First-principles data

| Compound | Space group | Case | Method | Remark | Result |
|---|---|---|---|---|---|
| HgGa4P4Se | R3m | (11-20) surface, 7.8 Å film | optB88-vdW | doubtful: it includes the strain energy of another functional's geometry | surface formation energy 0.72 J m⁻² |
| trigonal Cd4 Mg1 S8 Zn3 | P3m1, No. 156 | - | DFT (PBEsol) | - | ΔH$_{f}$ -0.76 eV/atom |